Computed values

A neutral P interstitial in GaAl5P6 in C222 (24-atom cell, from the pure elements) was studied in r2SCAN+D3(BJ) (remark: doubtful: it includes the strain energy of another functional's geometry), where its E_f equals 3.4 eV.
The (110) surface of Li2IrGa in F-43m (6.3 Å film) was studied in r²SCAN, where its work function equals 3.7 eV.
Within r²SCAN, TiW3 in C2/m, monoclinic is found to have a shortest interatomic distance d_min of 2.696 Å.
Within LAK, SnSiO4 (010) in Cmmm, orthorhombic (film 6.4 angstroms in thickness) is found to have a valence band maximum below the vacuum level of 7.9 eV.